Calculated properties

formula & space group & case & theory & remark & result \\
\hline
Rb2ZrBr5I & I4mm & - & evGW@r²SCAN & - & calculated smallest direct gap 5.529 eV \\
2H-WTe2 & P63/mmc & - & rev-vdW-DF2 & - & volume 25.7 Å³ per atom \\
Ba2Ni3S5 & Cmmm & - & DFT-HSE06 & - & density of states within about 0.2 eV of the Fermi level 0.167 states/eV per atom; spin polarisation near the Fermi level -49.26 %; largest spin moment on one atom 1.321 μB \\
tetragonal Ru$_{2}$TbB$_{2}$ & I4/mmm & - & DFT-r2SCAN & - & lowest optical phonon at the zone centre (negative if imaginary) 90.83 cm⁻¹ \\
In5NP2As2 & R3m & -2.4% biaxial strain in the (0001) plane & MACE-MPA-0 (machine-learned potential) & - & volume 24.7 Å³ per atom \\
Ca2BeN2 & I4/mmm & on the lattice of Sr2BeN2 & DFT-HSE06 & - & calculated band gap 1.62 eV \\
AgIn$_{3}$P$_{2}$Te$_{2}$ & P$\bar{4}$m2 & - & DFT (LDA) & - & elastic constant C44 26.94 GPa; Poisson's ratio (Hill average) 0.340; longitudinal speed of sound in a polycrystal 3.930 km/s; transverse speed of sound in a polycrystal 1.934 km/s; elastic Debye temperature 212.3 K \\
Zr3Ta2AlC2 & P3m1 & - & DFT-HSE06 & - & density of states within about 0.2 eV of the Fermi level 0.507 states/eV per atom \\
ZnCd$_{3}$Te$_{4}$ & P3m1 & - & DFT (LDA) & - & volume 31.8 Å³ per atom \\
BaSrMgB$_{2}$S$_{6}$ & Cm & -1% biaxial strain in the (100) plane & DFT-r2SCAN & - & energy relative to the unstrained cell 1.569 meV/atom; mean in-plane stress, positive in tension -1.165 GPa \\
BaCaAs$_{12}$ & Pm & - & PET-OMat-S (machine-learned potential) & without LO-TO splitting & highest zone-center phonon 220 cm⁻¹ \\
TiAu2 & I4/mmm & -2.4% biaxial strain in the (100) plane & DFT-HSE06 & - & density of states within about 0.2 eV of the Fermi level 0.321 states/eV per atom; spin polarisation near the Fermi level 31.91 %; largest spin moment on one atom 0.666 μB; energy relative to the unstrained cell 3.325 meV/atom; mean in-plane stress, positive in tension -1.210 GPa \\
TaRhPt$_{2}$ & P4/mmm & - & DFT-r2SCAN & - & density 18.34 g/cm³; mean distance to the nearest neighbour 2.758 Å; lattice constant a 3.900 Å; lattice constant c 4.010 Å; mean distance from the Pt site to its 12 nearest neighbours 2.784 Å \\
AgHTe & P21/m & - & DFT-HSE06 & doubtful: it relaxed to a cell whose proportions differ from the given one's by over 8% & calculated band gap 1.35 eV \\
Ti$_{5}$Ag$_{3}$ & P$\bar{4}$m2 & - & HISS & - & calculated band gap 0.00 eV \\
In$_{2}$BiSe & R$\bar{3}$m & - & rev-vdW-DF2 & without LO-TO splitting & highest zone-center phonon 113 cm⁻¹ \\